Calculated properties

compound; space group; system; experiment; functional; result
AlB2-type vanadium diboride; -; -; formation enthalpy -203.67 kJ/mol (298 K); r²SCAN+rVV10; ΔE_f -0.79 eV per atom
indium monoxide; I4/mmm, #139; -; -; DFT (r2SCAN); "ε_∞ (polaron model input) 5.25; total (electronic + ionic) dielectric constant used for polaron modeling 10.2"
ditungsten boride; I4/m, #87; non-spin-polarized; W2B (I4/mcm): formation enthalpy -87 kJ/mol (single crystal); DFT (r2SCAN); ΔE_f -0.27 eV per atom
ZnInSbTe; Pca21; temperature: 600, bands: hse06, carriers: holes, doping: 19; -; r²SCAN's bands fitted to HSE06's (with spin-orbit coupling); energy gap E_g of the band structure used, at the HSE06+SOC level 0.93 eV
Ga₂Sr₂O₅; Pbca, #61; -; -; r²SCANh; static k value 10.8
AlGa₄Mg₂; I4/mmm, #139; -; -; DFT (r2SCAN); "hyperbolic bandwidth 0.00 eV; CIELAB chroma 1; L* value 87; CIE a* -1; CIE 1976 colour parameter b* 0.0; minimum principal-axis plasma energy ħω_p,min 3.97 eV"
AuNaS; Ccc2, #37; temperature: 300; -; hybrid DFT (HSE06); HSE06 κ_ph(300 K) along the crystallographic c axis from the Peierls–Boltzmann equation 0.84 W/m-K
RbTlCdSe3; Cc; temperature: 300; -; r²SCAN+rVV10; "highest principal lattice thermal conductivity (LTC) at 300 K from an r2SCAN phonon BTE calculation 0.43 W/m-K; average LTC at 300 K excluding isotope scattering, from r2SCAN Boltzmann transport calculations 0.37 W/m-K; fractional four-phonon contribution to the inverse lifetime of heat-carrying phonons at 300 K from Boltzmann transport theory at the r2SCAN level 20.1 %; phonon mean free path at which the normalized cumulative κ_L reaches 0.5 (BTE with r2SCAN, T = 300 K) 17.6 nm; r2SCAN-BTE κ_l ∥ a at 300 K 0.42 W/m-K; lattice contribution to the thermal conductivity along b at 300 K (Boltzmann transport, r2SCAN meta-GGA) 0.43 W/m-K"